Calculated properties

We ran HISS on the (110) surface of Al2PAs [I-42d] (5.9 Å film) (remark: doubtful: it includes the strain energy of another functional's geometry) and found that its E_surf is 1.05 J m-2.